Compound; Space group; Theory; Result
La2Ag4InAl3; P-4m2; r2SCAN; "interband part of Im ε(ω) at a photon energy of 3 eV 8.0; interband part of Im ε(ω) at a photon energy of 5 eV 7.5"
Ba3 O9 Pu2 Zn1; P3̄m1, No. 164; r²SCAN+U; "n(Pu 5f) per atom summed over filled states 4.7; occupied Pu 5f band center relative to the valence band maximum -1.52 eV; n(O 2p) per atom summed over filled states 4.9; occupied O 2p band center relative to the valence band maximum -2.14 eV"